r²SCAN+rVV10 predicts that CF4 on clean GaN(10-10) (molecular adsorbate, areal density 1.01 nm⁻²) has a shortest nonbonded F···Ga distance between adsorbate F and surface Ga of 2.60 Å and a largest change in C-F bond length on adsorption of 0.023 Å.